Calculated properties

compound, symmetry, functional, result, experiment
Mg₆B₂N, "P-6m2, #187", PBEsol, density 2.17 g/cm³; energy above competing phases 129 meV/atom; states at Fermi level 0.30 per eV per atom, -
K2AlOHF5, P2, r2SCAN+rVV10, density 2.70 g/cm³; energy above competing phases 76 meV/atom; cohesive energy 4.47 eV/atom, -
ordered Ga₀.₂Al₀.₈As, "I-4, #82", r2SCAN, density 4.01 g/cm³; energy above competing phases 2 meV/atom; cohesive energy 3.75 eV/atom, -
NbOBr₂, "C2, #5", vdW-DF-cx, density 4.88 g/cm³; energy above competing phases -34 meV/atom, -
Al2SiAs2Se2, P-42m, r2SCAN+rVV10, density 4.04 g/cm³; energy above competing phases 76 meV/atom; cohesive energy 3.95 eV/atom, -
LiGeS2, R-3m, r2SCAN, density 3.51 g/cm³; energy above competing phases 159 meV/atom; cohesive energy 3.53 eV/atom; states at Fermi level 0.31 per eV per atom, -
Tl2PdAs4Se8, Cm, r2SCAN+rVV10, density 5.90 g/cm³; energy above competing phases 32 meV/atom; cohesive energy 3.09 eV/atom, -
MgZn₇Pd₄O₁₂, "P-4m2, #115", r2SCAN, density 6.31 g/cm³; energy above competing phases 36 meV/atom; cohesive energy 3.97 eV/atom, -
CuZnAuI₄, "I-4, #82", r2SCAN+rVV10, density 6.17 g/cm³; energy above competing phases 73 meV/atom; cohesive energy 2.50 eV/atom, -
MgHf₃N₄, "P6₃/mmc, #194", r2SCAN, density 11.22 g/cm³; energy above competing phases 19 meV/atom; cohesive energy 6.80 eV/atom; states at Fermi level 0.09 per eV per atom, -
FeTiO₃, "Cc, #9", r2SCAN+U, density 4.79 g/cm³; energy above competing phases 25 meV/atom, "FeTiO3 (ilmenite, R-3): density 4.72 g/cm³ (from specific gravity)"
DyNiB₄, "Pbam, #55", r2SCAN, density 7.64 g/cm³; energy above competing phases 60 meV/atom; states at Fermi level 0.29 per eV per atom, -
LiCaTiTaO₆, "P4₂/n, #86", r2SCAN, density 5.69 g/cm³; cohesive energy 6.51 eV/atom, -
Li₂Ni₃SiO₆, "C2/m, #12", r2SCAN, density 5.14 g/cm³; cohesive energy 5.12 eV/atom, -
Zn₂SnSiN₄, "Pmn2₁, #31", r2SCAN, density 5.90 g/cm³; cohesive energy 4.26 eV/atom, -
LiCr(CO3)2, R-3, r2SCAN+U, density 3.29 g/cm³; energy above competing phases -53 meV/atom, -
Y6TaO12, R-3, r2SCAN, density 5.85 g/cm³; energy above competing phases 25 meV/atom; cohesive energy 7.17 eV/atom; states at Fermi level 0.45 per eV per atom, -
LiAg₂SbSeS₃, "Pmn2₁, #31", r2SCAN, density 4.44 g/cm³; energy above competing phases 27 meV/atom; cohesive energy 3.09 eV/atom, -
Pt₂Ag, "P6₃/mmc, #194", r2SCAN, density 17.48 g/cm³; energy above competing phases 35 meV/atom; cohesive energy 4.76 eV/atom; states at Fermi level 0.86 per eV per atom, -
Mo4ReSi3, I4/mcm, r2SCAN, density 9.63 g/cm³; energy above competing phases 18 meV/atom; cohesive energy 5.87 eV/atom; states at Fermi level 0.71 per eV per atom, -
Ni₂Cu₂H₃, "Cmmm, #65", r2SCAN, density 8.13 g/cm³; energy above competing phases 53 meV/atom; states at Fermi level 0.25 per eV per atom, -
Ti₆O₉(BO₃)N, "P-6, #174", r2SCAN, density 3.94 g/cm³; energy above competing phases 160 meV/atom; cohesive energy 6.63 eV/atom, -
Sr₄MgPd, "F-43m, #216", r2SCAN, density 3.49 g/cm³; energy above competing phases 18 meV/atom; cohesive energy 2.42 eV/atom; states at Fermi level 0.71 per eV per atom, -
Au₃Sn, "Pmmn, #59", r2SCAN+rVV10, density 15.70 g/cm³; energy above competing phases 46 meV/atom; cohesive energy 3.75 eV/atom; states at Fermi level 0.26 per eV per atom, -